Simulation summary

1. the reaction MoF6* + Al* → MoF5* + AlF* on Mo(321) precovered with 5.4 Al per nm², 1.11 nm² cell: harmonic transition-state theory on RPBE//rev-vdW-DF2 (remark: a lower minimum lies just before the saddle; may be too fast, as any rise to the separated fragments isn't counted; further bonds break past the saddle) log10 of the forward rate constant in s⁻¹ (200 °C, per site at unit coverages) 10.9, log10 of the forward rate constant in s⁻¹ (300 °C, per site at unit coverages) 11.3, log10 of the forward rate constant in s⁻¹ (400 °C, per site at unit coverages) 11.6
2. reaction AlH$_3$* + CuI* → AlH$_3$I* + Cu* on Al/Cu-terminated θ-CuAl$_2$(101): harmonic transition-state theory on r²SCAN+rVV10//rev-vdW-DF2 (remark: the same calculation in rev-vdW-DF2 missed its lab check on barriers; further bonds break past the saddle) log10 of the forward rate constant in s⁻¹ (200 °C, per site at unit coverages) 10.0, log10 of the forward rate constant in s⁻¹ (300 °C, per site at unit coverages) 10.4, log10 of the forward rate constant in s⁻¹ (400 °C, per site at unit coverages) 10.7, log10 of the backward rate constant in s⁻¹ (300 °C, per site at unit coverages) 11.9
3. decomposition of surface-bound NH$_2$N to surface-bound NH$_2$ and nitrogen adatom on Ir(100): harmonic transition-state theory on rev-vdW-DF2 (remark: this method missed its lab check on barriers) log10 of the forward rate constant in s⁻¹ (200 °C) 6.7, log10 of the forward rate constant in s⁻¹ (300 °C) 7.6, log10 of the forward rate constant in s⁻¹ (400 °C) 8.3, log10 of the backward rate constant in s⁻¹ (300 °C, per site at unit coverages) -2.5
4. HCHO* dissociation to CH$_2$* + O* on Cl/Ru(0001) with 5.9 Cl atoms/nm², 1.02 nm² cell: harmonic transition-state theory on RPBE//rev-vdW-DF2 log10 of the forward rate constant in s⁻¹ (200 °C) 2.4, log10 of the forward rate constant in s⁻¹ (300 °C) 4.3, log10 of the forward rate constant in s⁻¹ (400 °C) 5.7, log10 of the backward rate constant in s⁻¹ (300 °C, per site at unit coverages) -3.5